DFT results

1. Rb3Ag2F9 [P-3m1]: r2SCAN shifted to the HSE06 gap refractive index for 589 nm light polarised normal to the c axis 2.28, index of refraction along c at a wavelength of 589 nm 2.21
2. Tl3LaAc2Te6 [C2/m]: r2SCAN+rVV10 ⟨V_Bader⟩(Tl) 33.4 Å³, ⟨V_Bader⟩(La) 24.1 Å³, ⟨V_Bader⟩(Ac) 27.7 Å³, ⟨V_Bader⟩(Te) 47.9 Å³
3. Ni3Sb [Pmmn]: r2SCAN meta-GGA nearest-neighbour Ni–Ni distance 2.55 Å, dNN(Ni–Sb) 2.58 Å
4. Mg4PdAg2In [R-3m]: r2SCAN meta-GGA heat of formation -0.3 eV per atom
5. ZnSc6S5 [C2/m]: r2SCAN meta-GGA bare plasma frequency ωpl 3.34 eV, root mean square (RMS) electron velocity on the Fermi surface 4.75 ×10⁵ m/s, product of electrical resistivity ρ and carrier mean free path λ 21.8 ×10⁻¹⁶ Ω m², minimum plasma frequency 3.17 eV, maximum plasma frequency 3.54 eV, product of resistivity and electron mean free path along the most favourable axis 19.7 ×10⁻¹⁶ Ω m²
6. Ti2V4Al3 [C2/m]: r2SCAN meta-GGA bare plasma frequency ωpl 2.10 eV, root mean square (RMS) electron velocity on the Fermi surface 1.99 ×10⁵ m/s, product of electrical resistivity ρ and carrier mean free path λ 24.2 ×10⁻¹⁶ Ω m², minimum plasma frequency 1.17 eV, maximum plasma frequency 2.54 eV, product of resistivity and electron mean free path along the most favourable axis 16.6 ×10⁻¹⁶ Ω m²
7. Na2CuAuF8 [P-1]: r2SCAN meta-GGA me* 9.30 m_e
8. double perovskite Sr2HoNbO6: GW (G0W0@r2SCAN) (remark: 4f levels left out) calculated electronic band gap 5.4 eV
9. Li4Mg2HgGa [P-4m2]: r2SCAN meta-GGA Vzz at the Mg nucleus -0.21 ×10²¹ V/m², Mg-site field-gradient asymmetry parameter 0.92, magnitude of e²qQ/h at the Mg site 1.00 MHz, highest pure quadrupole resonance frequency of magnesium 0.268 MHz, Vzz at the Ga nucleus 1.54 ×10²¹ V/m², Ga-site field-gradient asymmetry parameter 0.00
10. ScIrSn [P-62m]: r2SCAN meta-GGA density of states at the Fermi level with spin-orbit coupling 0.48 per eV per atom
11. AcCo4O8 [C2/m]: r2SCAN+U splitting between the top valence band and the next same-spin band 0.05 eV
12. GaPoCl [Pnnm]: r2SCAN shifted to the HSE06 gap with spin–orbit coupling calculated absorption onset relative to the band gap 0.02 eV, direct optical absorption onset E_onset at 10 μm⁻¹ 2.24 eV, direct contribution to the absorption coefficient at 589 nm 7.5 per μm, ideal solar cell efficiency for a 0.5 μm thick absorber with direct absorption only 29.2 %